{"formula": "Y-Pd-Au-Ag compound YPdAuAg", "sg": "I-4m2", "xc": "GGA-PBEsol", "lowest Γ-point phonon frequency excluding acoustic modes (imaginary reported as negative) [1/cm]": 99.73}
{"formula": "Ca-Rh-Ir-Sn compound CaRhIrSn2", "sg": "P4/nmm", "xc": "GGA-PBEsol", "lowest Γ-point phonon frequency excluding acoustic modes (imaginary reported as negative) [1/cm]": 34.53}
{"formula": "ordered In0.6Ga0.4As", "sg": "C2", "xc": "MACE-MPA-0 (machine-learned potential)", "lowest Γ-point phonon frequency excluding acoustic modes (imaginary reported as negative) [1/cm]": 64.34}
{"formula": "Mo-Pt-Ni compound MoPtNi2", "sg": "I-4m2", "xc": "GGA-PBEsol", "lowest Γ-point phonon frequency excluding acoustic modes (imaginary reported as negative) [1/cm]": 159.8}
{"formula": "Hf2ZrV2Se10 (hafnium zirconium vanadium selenide)", "sg": "C2/m", "xc": "rVV10", "lowest Γ-point phonon frequency excluding acoustic modes (imaginary reported as negative) [1/cm]": 37.99}
{"formula": "CrRu5Al4", "sg": "P4/mmm", "xc": "SevenNet-l3i5 (machine-learned potential)", "lowest Γ-point phonon frequency excluding acoustic modes (imaginary reported as negative) [1/cm]": 59.77}
{"formula": "Na2AuCoO4", "sg": "Amm2", "xc": "GGA-PBEsol", "remark": "not the ground state", "lowest Γ-point phonon frequency excluding acoustic modes (imaginary reported as negative) [1/cm]": 103.2}
{"formula": "Co-Ni compound Co4Ni3", "sg": "P6_3/m", "xc": "GGA-PBEsol", "lowest Γ-point phonon frequency excluding acoustic modes (imaginary reported as negative) [1/cm]": 165.1}
{"formula": "Hf2Ni2AlSb (hafnium nickel aluminum antimonide)", "sg": "I-42d", "xc": "GGA-PBEsol", "lowest Γ-point phonon frequency excluding acoustic modes (imaginary reported as negative) [1/cm]": 90.67}
{"formula": "Ni2ZnAl2", "sg": "P-3m1", "xc": "PET-OMat-S (machine-learned potential)", "lowest Γ-point phonon frequency excluding acoustic modes (imaginary reported as negative) [1/cm]": 125.5}
{"formula": "IrInO4 (iridium indium oxide)", "sg": "P2/c", "xc": "GGA-PBEsol", "lowest Γ-point phonon frequency excluding acoustic modes (imaginary reported as negative) [1/cm]": 116.5}
{"formula": "GaAlNAs", "sg": "P222_1", "xc": "GGA-PBEsol", "lowest Γ-point phonon frequency excluding acoustic modes (imaginary reported as negative) [1/cm]": 90.75}
{"formula": "Ge2Si2C", "sg": "Cm", "xc": "GGA-PBEsol", "lowest Γ-point phonon frequency excluding acoustic modes (imaginary reported as negative) [1/cm]": 88.60}
{"formula": "BeZn3S4 (beryllium zinc sulfide)", "sg": "I-42m", "xc": "PET-OMat-S (machine-learned potential)", "lowest Γ-point phonon frequency excluding acoustic modes (imaginary reported as negative) [1/cm]": 102.0}
{"formula": "BeCdSn2As4 (beryllium cadmium tin arsenide)", "sg": "I-4", "xc": "GGA-PBEsol", "lowest Γ-point phonon frequency excluding acoustic modes (imaginary reported as negative) [1/cm]": 57.28}
{"formula": "BaPtPdIn2", "sg": "P4/nmm", "xc": "PET-MAD-S 1.6 (machine-learned potential)", "lowest Γ-point phonon frequency excluding acoustic modes (imaginary reported as negative) [1/cm]": 21.72}
{"formula": "La2NiTiO6", "sg": "R-3", "xc": "GGA-PBEsol", "remark": "not the ground state", "lowest Γ-point phonon frequency excluding acoustic modes (imaginary reported as negative) [1/cm]": -25.50}
{"formula": "BaAuIn2Si (barium gold indium silicide)", "sg": "I4mm", "xc": "GGA-PBEsol", "lowest Γ-point phonon frequency excluding acoustic modes (imaginary reported as negative) [1/cm]": 70.34}
{"formula": "ScZrRuCo", "sg": "P4mm", "xc": "MACE-MPA-0 (machine-learned potential)", "lowest Γ-point phonon frequency excluding acoustic modes (imaginary reported as negative) [1/cm]": 110.4}
{"formula": "TiSbTe", "sg": "Immm", "xc": "GGA-PBEsol", "lowest Γ-point phonon frequency excluding acoustic modes (imaginary reported as negative) [1/cm]": 88.83}
{"formula": "Pd6CuGa5", "sg": "P2/m", "xc": "PET-MAD-S 1.6 (machine-learned potential)", "remark": "doubtful: it relaxed to a cell whose proportions differ from the given one's by over 8%", "lowest Γ-point phonon frequency excluding acoustic modes (imaginary reported as negative) [1/cm]": 39.54}
{"formula": "InAl2AsSb2", "sg": "Imm2", "xc": "WC", "lowest Γ-point phonon frequency excluding acoustic modes (imaginary reported as negative) [1/cm]": 55.88}
{"formula": "V-Pd compound V2Pd3", "sg": "I4/mmm", "xc": "MEAM (force field)", "lowest Γ-point phonon frequency excluding acoustic modes (imaginary reported as negative) [1/cm]": 100.9}
{"formula": "TiMnPtAl", "sg": "F-43m", "xc": "MACE-MPA-0 (machine-learned potential)", "lowest Γ-point phonon frequency excluding acoustic modes (imaginary reported as negative) [1/cm]": 166.6}